{"formula": "SnS2", "sg": "I4/m", "case": "-0.75% uniaxial strain along [001]", "xc": "PBEsol", "lattice constant a [Å]": 13.14, "lattice constant c [Å]": 3.689, "density [g/cm³]": 3.815, "mean distance to the nearest neighbour [Å]": 2.522, "shortest distance from S to its first shell of neighbours [Å]": 2.503, "longest distance from S to its first shell of neighbours [Å]": 2.639, "experiment": "unstrained SnS2 (P-3m1): density = 4.5 g/cm³ (288 to 298 K)"}
{"formula": "La2 O7 Si2", "sg": "P2_1/m, No. 11", "case": "+0.5% isotropic strain within the (001) plane", "xc": "r2SCAN", "lattice constant a [Å]": 5.155, "lattice constant b [Å]": 8.720, "lattice constant c [Å]": 7.573, "density [g/cm³]": 4.513, "mean distance to the nearest neighbour [Å]": 1.759, "shortest distance from Si to its first shell of neighbours [Å]": 1.607, "experiment": "unstrained La2 O7 Si2 (monoclinic, P21/c): density = 4.85 g/cm³"}
{"formula": "ordered Mg0.75Zn0.25O", "sg": "Imm2, No. 44", "xc": "PBE", "lattice constant a [Å]": 3.514, "lattice constant b [Å]": 8.591, "lattice constant c [Å]": 6.071, "density [g/cm³]": 3.665, "mean distance to the nearest neighbour [Å]": 2.024, "shortest distance from Mg to its first shell of neighbours [Å]": 2.015}
{"formula": "Mo3 Ni1", "sg": "Pm-3m, No. 221", "xc": "PBEsol", "lattice constant a [Å]": 3.830, "density [g/cm³]": 10.25, "mean distance to the nearest neighbour [Å]": 2.708}
{"formula": "O5 Ru1 W1", "sg": "Pmma, No. 51", "xc": "PBE", "lattice constant a [Å]": 6.922, "lattice constant b [Å]": 3.762, "lattice constant c [Å]": 6.271, "density [g/cm³]": 7.421, "mean distance to the nearest neighbour [Å]": 1.911}
{"formula": "Al1 O4 Ta1", "sg": "Pnc2, No. 30", "xc": "PBEsol", "lattice constant a [Å]": 4.839, "lattice constant b [Å]": 4.589, "lattice constant c [Å]": 5.455, "density [g/cm³]": 7.455, "mean distance to the nearest neighbour [Å]": 1.891, "shortest distance from Al to another atom [Å]": 1.858, "experiment": "Al1 O4 Ta1 (alumotantite, Pbcn): density = 7.47 g/cm³"}
{"formula": "Al1 Cu2 Ni1", "sg": "P2/m, No. 10", "xc": "PBE", "lattice constant a [Å]": 4.232, "lattice constant b [Å]": 2.734, "lattice constant c [Å]": 4.374, "density [g/cm³]": 7.231, "mean distance to the nearest neighbour [Å]": 2.519, "β of the conventional cell [°]": 105.1}
{"formula": "Cd4 S1 Se1 Te2", "sg": "P3m1, No. 156", "case": "-1.5% isotropic strain within the (0001) plane", "xc": "r2SCAN", "lattice constant a [Å]": 4.381, "lattice constant c [Å]": 14.70, "density [g/cm³]": 5.545, "mean distance to the nearest neighbour [Å]": 2.669, "shortest distance from Se to its first shell of neighbours [Å]": 2.649, "longest distance from Se to its first shell of neighbours [Å]": 2.671}
{"formula": "ordered Hf0.5Zr0.5O2", "sg": "P-4m2, No. 115", "case": "+0.8% isotropic strain within the (001) plane", "xc": "PBE", "lattice constant a [Å]": 3.634, "lattice constant c [Å]": 5.238, "density [g/cm³]": 8.009, "mean distance to the nearest neighbour [Å]": 2.079, "shortest distance from Hf to its first shell of neighbours [Å]": 2.074, "longest distance from Hf to its first shell of neighbours [Å]": 2.074}
{"formula": "Fe6 Ge6 Sm1", "sg": "Cmcm, No. 63", "xc": "PBE", "lattice constant a [Å]": 8.206, "lattice constant b [Å]": 17.78, "lattice constant c [Å]": 5.134}
{"formula": "Ga1 In5 N6", "sg": "P3m1, No. 156", "case": "uniaxial strain ∥ [11-20]: -2%", "xc": "r2SCAN", "lattice constant a [Å]": 3.493, "lattice constant c [Å]": 17.07, "density [g/cm³]": 6.797, "mean distance to the nearest neighbour [Å]": 2.098, "shortest distance from In to its first shell of neighbours [Å]": 2.134, "longest distance from In to its first shell of neighbours [Å]": 2.184}
{"formula": "ferroelectric LiTaO3", "case": "uniaxial strain ∥ [11-20]: +0.75%", "xc": "PBE", "lattice constant a [Å]": 5.197, "lattice constant c [Å]": 13.90, "density [g/cm³]": 7.199, "mean distance to the nearest neighbour [Å]": 1.953, "shortest distance from Ta to its first shell of neighbours [Å]": 1.921, "longest distance from Ta to its first shell of neighbours [Å]": 2.098, "experiment": "unstrained LiTaO3 (R3c): a = 5.154, c = 13.783 Å (single crystal), density = 7.454 g/cm³"}
{"formula": "Hf1 Nb3 O8", "sg": "Immm, No. 71", "case": "P = 12 GPa", "xc": "r2SCAN", "lattice constant a [Å]": 5.970, "lattice constant b [Å]": 6.716, "lattice constant c [Å]": 6.863, "density [g/cm³]": 7.063, "mean distance to the nearest neighbour [Å]": 1.987, "shortest distance from Hf to its first shell of neighbours [Å]": 2.059}
{"formula": "Al2 Ba1 Hf1 O6", "sg": "R32, No. 155", "case": "P = 6 GPa", "xc": "PBE", "lattice constant a [Å]": 5.339, "lattice constant c [Å]": 13.10, "density [g/cm³]": 7.178, "mean distance to the nearest neighbour [Å]": 1.993, "shortest distance from Ba to its first shell of neighbours [Å]": 2.494, "longest distance from Ba to its first shell of neighbours [Å]": 2.845}
{"formula": "TaMoSn2S8", "sg": "Pmm2", "case": "-0.5% biaxial strain in the (010) plane", "xc": "r²SCAN+D3(BJ)", "lattice constant a [Å]": 3.405, "lattice constant b [Å]": 12.06, "lattice constant c [Å]": 6.129, "density [g/cm³]": 5.083, "mean distance to the nearest neighbour [Å]": 2.470, "shortest distance from Ta to its first shell of neighbours [Å]": 2.463}
{"formula": "Hf4 N5 Sc1", "sg": "I4/m, No. 87", "xc": "PBE", "lattice constant a [Å]": 7.164, "lattice constant c [Å]": 4.521, "density [g/cm³]": 11.87, "mean distance to the nearest neighbour [Å]": 2.258, "shortest distance from Hf to its first shell of neighbours [Å]": 2.258, "longest distance from Hf to its first shell of neighbours [Å]": 2.275}